CrMnAc2O6 (#65) by r2SCAN+U => intraband plasma frequency 0.65 eV, Fermi velocity vF (rms) 2.12 ×10⁵ m/s, λ × ρ0 267 ×10⁻¹⁶ Ω m², ħω_p,min 0.51 eV, ωp,max 0.81 eV, resistivity–mean free path product along the best axis 168 ×10⁻¹⁶ Ω m²
Li4Ca2MgSi2N6 (C2/m) by r2SCAN + spin-orbit coupling => spin splitting ΔEVB 0.00 meV, α (VB spin splitting) 0.00 eV Å, SOC-induced conduction-band spin splitting 0.00 meV, conduction-band spin-splitting coefficient α 0.00 eV Å